Calculated properties

formula & system & method & post-reaction HOMO level of the slab relative to E_vac (any gaseous by-product removed) [eV] & lowest unoccupied orbital energy of the slab on the vacuum scale after the step, once any gaseous product has left [eV] & Δμ_⊥ per cell after the step vs. the surface before it (positive outward, any gas product removed) [e Å] \\
\hline
α-cristobalite SiO2(101) with a single-silanol surface concentration of 4.9 × 10¹⁴ cm⁻² & reaction O-SiHCl2* + NH3 → O-SiCl2(NH2)* + H2 (co-reactant's ligand exchange; following O-H* + SiHCl3 → O-SiHCl2* + HCl; the grafted Si is bonded to one O of the surface), A_cell = 1.63 nm² & r2SCAN+rVV10 & -7.66 & -1.40 & 0.03 \\